{"compound": "m-HfO₂", "system": "Zr–La defect pair (Zr_Hf–La_Hf), charge 0, spin 1/2, about C1 symmetry", "method": "r2SCAN on HSE06 geometries", "sum of Hf atomic spin populations [electrons]": -0.03, "sum of La atomic spin populations [electrons]": 0.03, "sum of O atomic spin populations [electrons]": 1.00, "sum of Zr atomic spin populations [electrons]": 0.00}